crystal; system; theory; result
transition state of the gas-phase ligand exchange Co(Me-amd)2 + SiH2Cl2 → Co(Me-amd)Cl + SiH2ClN(C(CH3)(NCH3))(CH3); "quartet path, step 2 of 2; Me-amd: N,N'-dimethylacetamidinate"; ωB97X-D3(BJ); "cobalt–nitrogen distance for the bond that the reaction cleaves 2.00 angstrom; Mayer bond order of the Co–N bond broken in the reaction 0.53; silicon–chlorine distance for the bond that the reaction cleaves 2.33 angstrom; Mayer bond order of the Si–Cl bond broken in the reaction 0.66; distance between the Co and Cl atoms that become bonded in the reaction 2.36 angstrom; Mayer bond order of the new Co–Cl bond made by the reaction 0.50"
gas-phase ligand exchange CoCl2 + Al(N(CH3)2)3 → Co(N(CH3)2)Cl + Al(N(CH3)2)2Cl; -; ωB97X-D3(BJ); "distance between the newly bonded Co and N atoms in the first product 1.80 angstrom; first-product Mayer bond order for the newly created Co–N bond 1.05; net atomic charge of Co in the first product by Hirshfeld partitioning 0.43 e; new Al–Cl bond length in the second product 2.10 angstrom; Mayer bond order of the second product's new aluminum–chlorine bond 1.13; Al Hirshfeld charge (product 2) 0.57 e"